| crystal | symmetry | system | method | remark | surface energy [J/m²] |
|---|---|---|---|---|---|
| Zr6Pb3C4 | R3m | (0001) surface | r²SCAN | - | 0.27 |
| monoclinic Rb3BO4(100) surface | P21/c | - | r²SCAN | - | 0.32 |
| ScNiAl | Cmcm | (011) surface, no spin | r²SCAN | - | 1.74 |
| tetragonal Ag8PbMg16HgGa6S32(110) surface | P-42m | - | r²SCAN | may be polar | 0.55 |
| hexagonal TbMgPd(11-20) surface | P-62m | terminated at a different atomic plane | r²SCAN | - | 1.12 |
| hexagonal Zr2Nb2Mn3Fe3Si2(10-11) surface | P-6m2 | - | r²SCAN | - | 2.35 |
| Ba4As2Te | I-42d | (310) surface | r²SCAN | - | 0.57 |
| LuZrF7 | P21 | (001) surface | r²SCAN | - | 0.30 |
| Cu3PSe4 | I-42m | (211) surface | r²SCAN | may be polar | 0.35 |
| Na3Ba2Ir6B6 | I4/mmm | (001) surface | r2SCAN+rVV10 | - | 0.28 |
| orthorhombic Ba6Al2Te3O18(121) surface | Immm | - | r²SCAN | perhaps lowered by a distortion | 0.92 |
| tetragonal Sr3Sn4Se(211) surface | I4/mcm | - | r2SCAN+rVV10 | - | 0.78 |
| triclinic SrLa8Zr7N16(122) surface | P-1 | - | r²SCAN | - | 0.87 |
| chalcopyrite BeSiSb2(114) surface | - | - | r2SCAN+rVV10 | - | 0.97 |
| Sc3Ag2Zn2 | Immm | (110) surface | r²SCAN | - | 1.24 |
| hexagonal Sc3Mn18Sn19(0001) surface | P6/mmm | - | r²SCAN | - | 0.30 |
| orthorhombic Pt4AlSnGe2(100) surface | Cmc21 | - | r²SCAN | - | 1.14 |
| cubic Ca2As2O7 (calcium pyroarsenate) | Fd-3m | (331) surface | r²SCAN | - | 1.12 |
| rhombohedral Zn3Al3O8(01-15) surface | R-3m | - | r²SCAN | - | 1.50 |
| Pd3Bi | Pmma | (001) surface | r²SCAN | - | 0.95 |
| Sc2ZrTaOs4 | P4/mmm | (201) surface | r²SCAN | - | 2.94 |
| monoclinic Ta7Ni18Pd3(001) surface | P21/m | spin polarization neglected | r²SCAN | - | 1.65 |
| TaMnCoAl | F-43m | (311) surface, no spin | r²SCAN | may be polar | 3.33 |
| Ba5O4 | I4/m | (101) surface | r²SCAN | - | 0.35 |